| compound | case | functional | remark | Hf 4f7/2 chemical shift referenced to the substrate's own Hf 4f7/2 line [eV] |
|---|---|---|---|---|
| am-HfO2 with a surface OH concentration of 6.7 per nm² | surface Hf atom (bonded to 6 O, and to O of the adsorbate; 3.2 Å below the adsorbate-free surface's top heavy atom) beside intact adsorbed EtCOOH, coverage 0.84 × 10¹⁴ cm⁻² | HSE06 ΔSCF on r2SCAN+rVV10 geometries | its lab check passed, but had no case like this; one small patch, and a learned potential made the glass; less sure for a transition metal in a compound | 0.41 |